{"compound": "Ti3Pt5 contact to BP(001)", "method": "DFT (r2SCAN)", "interface energy [J/m²]": 1.38}
{"compound": "SiGe(110) with a Sb2Se3(100) overlayer", "method": "r²SCAN+rVV10", "work of separation [J/m²]": 0.96, "shortest distance across [Å]": 2.32, "interface dipole [eV]": -0.54}
{"compound": "Pnma BaH2(001) on P-3m1 Pd3P2S8(0001)", "method": "r²SCAN+rVV10", "work of separation [J/m²]": 0.19, "shortest distance across [Å]": 2.36, "interface dipole [eV]": -0.89}
{"compound": "6H SiC(10-10) contacted by PtSe2(0001)", "method": "r²SCAN+rVV10 with HSE06 band edges", "remark": "this method failed a lab check: a barrier's change between two metals on one substrate", "electron barrier [eV]": 1.34, "hole barrier [eV]": 1.57}
{"compound": "Cu2ZnSiTe4(001) with a WC(10-10) overlayer", "method": "r²SCAN+rVV10", "remark": "this method failed a lab check: work of separation", "work of separation [J/m²]": 1.10}
{"compound": "HfGe2 on SiGe(001)", "method": "r²SCAN with HSE06 band edges", "electron barrier [eV]": 0.58, "hole barrier [eV]": 0.45}
{"compound": "Ag(001) on ZnF2(100) (rutile structure)", "method": "r²SCAN+rVV10 with HSE06 band edges", "electron barrier [eV]": 0.80}
{"compound": "Fe3Al2Si3(001) with a V3Sn(111) overlayer", "method": "r²SCAN+rVV10", "shortest distance across [Å]": 2.07, "interface dipole [eV]": -0.49}
{"compound": "LaCuOSe(100) contacted by Ti3Al(10-10)", "method": "r²SCAN+rVV10 with HSE06 band edges", "remark": "this method failed a lab check: a barrier's change between two metals on one substrate", "electron barrier [eV]": 1.10, "hole barrier [eV]": 1.53}
{"compound": "crystalline MoTiC2 on amorphous HfSiO4 with 7 O/nm² between them", "method": "r²SCAN with HSE06 band edges", "remark": "a learned potential made the glass; doubtful", "hole barrier [eV]": 4.138}
{"compound": "Cm AlGa3N4(010) [wurtzite (11-20)] on P63mc ZnO(11-20)", "method": "r²SCAN+rVV10 with HSE06 band edges", "valence offset (film less substrate) [eV]": 0.58, "conduction offset (film less substrate) [eV]": 1.79}
{"compound": "Ag(111) on SrO(001) (rock salt structure)", "method": "r²SCAN+rVV10 with HSE06 band edges", "electron barrier [eV]": 2.66}
{"compound": "a-HfO2/1L MoSe2", "method": "dielectric-dependent PBE0", "remark": "a learned potential made the glass; this method failed its lab check", "computed insulator gap [eV]": 6.232}
{"compound": "I4/mmm Ba4Sb2O(001) on Pbca HfO2(010)", "method": "r²SCAN+rVV10", "work of separation [J/m²]": 1.02, "shortest distance across [Å]": 2.52, "interface dipole [eV]": -0.80}
{"compound": "TiSe on β-Ga2O3(100)", "method": "r²SCAN with HSE06 band edges", "remark": "this method failed its lab check", "electron barrier [eV]": 0.13, "hole barrier [eV]": 4.06}
{"compound": "1L BiOI in contact with Al(110)", "method": "r²SCAN+rVV10", "unrelaxed work of separation [J/m²]": 0.306, "spacing [Å]": 3.275, "work function of the contact [eV]": 4.055, "change of vacuum level on adding the sheet [eV]": 0.141}